Simulation summary

1. Ni3Al3Si4 (Im-3m): r2SCAN meta-GGA bulk elastic modulus 149 GPa
2. Hf3PbB4 (P-6m2): r2SCAN meta-GGA bulk elastic modulus 183 GPa
3. Ni6PdSi (P4/mmm): r2SCAN meta-GGA bulk elastic modulus 215 GPa
4. cubic Ag2MoO4: r2SCAN meta-GGA bulk elastic modulus 85 GPa
5. HgZn2GaAsSe3 (Pmm2, orthorhombic): r2SCAN+rVV10 bulk elastic modulus 65 GPa
6. NiCo3Sn6Te6 (R-3): r2SCAN meta-GGA bulk elastic modulus 73 GPa
7. Fe5GeB2 (I4/mcm): r2SCAN meta-GGA bulk elastic modulus 196 GPa
8. Sr4Ta2O9 (P21/c, monoclinic): r2SCAN meta-GGA bulk elastic modulus 120 GPa